First-principles data

- Cu2NF [P-4m2]: PET-MAD-S 1.6 (machine-learned potential) modulus of rigidity (Hill average) 10.52 GPa, Hill-averaged Young's modulus 30.61 GPa, polycrystalline Poisson's ratio ν (Hill average) 0.455, polycrystalline P-wave velocity 4.675 km/s, polycrystalline transverse sound velocity 1.348 km/s, ΘD (elastic) 202.9 K
- In2AsSb [P3m1]: DFT-PBE modulus of rigidity (Hill average) 20.58 GPa, Hill-averaged Young's modulus 52.94 GPa, elastic tensor component C11 70.16 GPa, elastic tensor component C12 30.53 GPa, elastic tensor component C13 21.39 GPa, elastic tensor component C33 84.66 GPa
- PTO [Pm-3m], P = 20 GPa: CHGNet 0.3.0 (machine-learned potential) modulus of rigidity (Hill average) 84.75 GPa, Hill-averaged Young's modulus 229.0 GPa, elastic tensor component C11 393.5 GPa, elastic tensor component C12 187.8 GPa, elastic tensor component C44 74.46 GPa, polycrystalline Poisson's ratio ν (Hill average) 0.351; vs measured: PbTiO3 (P4mm) at ambient pressure: Young's modulus = 81 GPa (298 K); PbTiO3 (cubic paraelectric, Pm-3m) at ambient pressure: C11 = 234 GPa (783 K), C44 = 62 GPa (783 K); PbTiO3 (tetragonal perovskite, P4mm) at ambient pressure: Poisson's ratio = 0.2
- CsCl-type IrGa [Pm-3m], cell parameters taken from IrAl: PW91 (remark: doubtful: differences from other cells or methods may come from unequal k-meshes, smearings or other settings) modulus of rigidity (Hill average) 87.75 GPa, Hill-averaged Young's modulus 239.6 GPa, elastic tensor component C11 380.2 GPa, elastic tensor component C12 254.6 GPa, elastic tensor component C44 109.8 GPa, polycrystalline Poisson's ratio ν (Hill average) 0.365